Computed values

Task: estimate the rev-vdW-DF2 on r²SCAN+rVV10 geometries result for the reaction Si-Si + NH3 → Si-NH2 + H-Si of one molecule with one Si-Si bond in amorphous SiC:H dielectric whose H atomic fraction is 42% (represented by Si40C44H60) (at a representative 2.31 Å Si–Si bond, attacked Si coordinated by 1 H, 2 C and 1 Si, leaving Si by 2 C and 2 Si at 103°, 113° and 114° to the bond) (remark: barely checked against measurements; the glass is a bond-switching model; other bonds change too; probably about 0.2 eV too low, to judge by coupled cluster on molecules).
Answer: transition state energy ETS (referenced to the free gas and pristine glass) 2.86 eV and reaction barrier measured from the molecule's most stable state beside the bond 2.83 eV